- amorphous Si3N4 with 4.3 NH2 and 4.3 NH per nm², reaction N-H* + Si2H6 → N-SiH3* + SiH4, 1.16 nm² cell: r2SCAN+rVV10 (remark: one patch of a glass that a learned potential made; the slab has a lower form) atoms-in-molecules (AIM) charge of the reacting N atom at the transition state -1.76 e, atoms-in-molecules (AIM) charge of the reacting H atom at the transition state 0.41 e